DFT results

With N12, we obtain for CoGaSn (space group F-43m) a minimum optical phonon frequency ω_min at the Γ point (imaginary modes negative) of 166.2 cm⁻¹.
With r²SCAN+D3(BJ), we obtain for HfSnO4 (space group C2/m) a minimum optical phonon frequency ω_min at the Γ point (imaginary modes negative) of 78.38 cm⁻¹.
Calculations on TiW4 (space group R-3m) with PET-OMat-S (machine-learned potential) yield a minimum optical phonon frequency ω_min at the Γ point (imaginary modes negative) of 152.3 cm⁻¹.
With DFT-r2SCAN, we obtain for BBaTe3 (space group P1) a minimum optical phonon frequency ω_min at the Γ point (imaginary modes negative) of 22.27 cm⁻¹.
With SevenNet-0 (machine-learned potential), we obtain for La3OSn (space group Pm-3m) (biaxial ε∥ = +1.6%, (001) plane) a minimum optical phonon frequency ω_min at the Γ point (imaginary modes negative) of 32.68 cm⁻¹.
Calculations on wurtzite carborundum (shear strain of +4.5% between the [1-100] and [11-20] directions) with r²SCAN+D4 yield a minimum optical phonon frequency ω_min at the Γ point (imaginary modes negative) of 267.2 cm⁻¹, a mean high-frequency relative permittivity of 6.591 and an isotropically averaged refractive index n(λ → ∞) of 2.567. In experiments on unstrained SiC (2H, P63mc), the electronic permittivity is 6.84 (along c) and the refractive index is 2.6686 (at 500 nm).
With PET-OMAD-S (machine-learned potential), we obtain for CaCl6GeNa2 (space group R3) a minimum optical phonon frequency ω_min at the Γ point (imaginary modes negative) of 74.53 cm⁻¹.
With SevenNet-l3i5 (machine-learned potential), we obtain for SrCo2P2 (space group P3221) (on the lattice of SrIr2P2) a minimum optical phonon frequency ω_min at the Γ point (imaginary modes negative) of -58.77 cm⁻¹.